Calculated properties

MgSiO3 (space group C2/m), (001) surface, 5.6 Å film by PBE -> electron affinity χ 3.61 eV
InGa3AlBP6 (space group P1) by r2SCAN -> average high-frequency dielectric constant 9.491, zero-frequency electronic refractive index (directional average) 3.081